adsorbate-free β-Ga2O3(010), surface Ga atom (bonded to 3 O, and to F of the adsorbate; 0.2 Å below the adsorbate-free surface's top heavy atom; one of 2 alike) beside reacted MoF6 (split into F4Mo (on Ga and O) and 2 × F (on Ga)), coverage 0.73 per nm² | PBEsol ΔSCF on r²SCAN+rVV10 geometries (remark: its lab check passed, but had no case like this; the surface is metastable, as it has a lower form; its calibration, in a metal, may not carry over; other products may be lower) | core-level Ga 2p3/2 binding energy (from the vacuum level of the adsorbate-free surface, calibrated to one measured line): 1123.17 eV
bare GaN(10-10) surface, surface Ga atom (bonded to 3 N, and to Mo of the adsorbate; level with the adsorbate-free surface's top heavy atom) beside intact adsorbed Mo(CO)6, coverage 1.01 per nm² | HSE06 ΔSCF on r²SCAN+rVV10 geometries (remark: its lab check passed, but had no case like this; its calibration, in a metal, may not carry over) | core-level Ga 2p3/2 binding energy (from the vacuum level of the adsorbate-free surface, calibrated to one measured line): 1122.57 eV